Computed values

r²SCAN gives F(O) in α-aluminum(III) oxide (charge +1, atom: Al with 5 O at 1.83 to 1.95 Å and 1 F at 1.94 Å, 1.9 Å from the defect) a ground-state Bader charge of Al of 2.51 e and an Al Bader charge variation ΔQ with respect to the perfect lattice of 0.00 e.

r²SCAN on r²SCAN+rVV10 geometries predicts that a surface Al atom (bonded to 6 Ni and 2 Al, and to Cl of the adsorbate; 0.2 Å above the adsorbate-free surface's top heavy atom; one of 2 alike) beside intact adsorbed AlCl3 on bare NiAl(110) (coverage 1.08 per nm²) has a Bader charge on Al in the ground state of 1.71 e and an atoms-in-molecules (AIM) charge on Al with the core vacancy present and its charge counted of 0.25 e.

r²SCAN on r²SCAN+rVV10 geometries predicts that a surface Al atom (bonded to 6 Ru and 3 Al, and to N of the adsorbate; 0.1 Å above the adsorbate-free surface's top heavy atom) beside reacted Sn(NMe2)4 (split into C6H18N3Sn (on Al and Ru) and C2H6N (on Al and Ru)) on clean RuAl(110) (coverage = 1.00/nm2) (remark: other products may be lower) has a Bader charge on Al in the ground state of 1.98 e and an atoms-in-molecules (AIM) charge on Al with the core vacancy present and its charge counted of 0.81 e.

r²SCAN predicts that N(Al) in aluminium nitride (charge +2, atom: Al with 4 N at 1.85 to 2.05 Å, 3.1 Å from the defect) has a ground-state Bader charge of Al of 2.39 e and an Al Bader charge variation ΔQ with respect to the perfect lattice of -0.01 e.